First-principles data

GGA-PBEsol run on vacancy-ordered double perovskite SnCs2Cl6, -3% biaxial strain in the (001) plane, other dimensions held finished: mean distance to the closest neighbouring atom = 2.691 angstrom, min. Sn–1NN distance = 2.442 angstrom, longest center-to-vertex distance in the Sn coordination polyhedron = 2.454 angstrom
PET-MAD-S 1.6 (machine-learned potential) run on NbTaCN [R3m, #160] finished: formation energy from the elements = -0.98 eV/atom
GGA-PBEsol run on GaAl2Sb3 [P3m1] finished: atomic volume = 29.0 Å³/atom
DFT-LDA run on SnSi2O6 [C222] finished: atomic volume = 15.6 Å³/atom